Q: What does ωB97M-V//ωB97X-D3(BJ) give for dissociative ionization of gaseous RhI(CO)₃ into Rh(CO)₃ + I⁺ + 2 e⁻ by electron impact (remark: not checked against measurements; includes a large, rough spin-orbit shift)?
A: The 0 K thermochemical threshold energy is 13.00 eV.